According to r2SCAN, zinc blende GaN with Mg on 37.5% of the cation sites and W on 12.5% of the cation sites (stress-free, one quasi-random Ga24Mg18W6N48 cell) (remark: not checked against measurements) has a cell parameter a of 4.623 Å.
According to PBEsol, layered hexagonal phase of AlN containing magnesium at 16.7% and zirconium at 16.7% of the cation sites, constrained to stay flat (pinned to the wurtzite polymorph's (0001) surface mesh, biaxial in-plane strain of -1%, cation disorder from a single Al<sub>32</sub>Mg<sub>8</sub>Zr<sub>8</sub>N<sub>48</sub> SQS) (remark: not checked against measurements) has a cell parameter a of 3.218 Å and a c-axis lattice parameter of 4.576 Å.